Calculated properties

| Formula | Symmetry | Method | Remark | Undoped Seebeck coefficient with scattering by density of states (300 K) [μV/K] | Undoped Seebeck coefficient with scattering by density of states (600 K) [μV/K] | Undoped Seebeck coefficient with scattering by density of states (900 K) [μV/K] |
|---|---|---|---|---|---|---|
| Sr2SnTe2S2 | P21/m | r²SCAN + spin-orbit coupling | The undoped crystal's own electrons and holes change the coefficient by 10 μV/K or more up to 10¹⁸ per cm³ at 600 K and up to 10¹⁹ at 900 K, and the second set's often at heavier doping and lower temperature too. Those values, of which some even have their sign reversed, hang on the gap, and on giving electrons and holes the same relaxation time. r2SCAN usually makes a gap too narrow. HSE06 gives these bands a gap of 0.87 eV | -196 | -186 | -176 |